orthorhombic Al10CuCoW4 [Pmmm] by PET-OMat-S (machine-learned potential) → energy of formation -0.10 eV per atom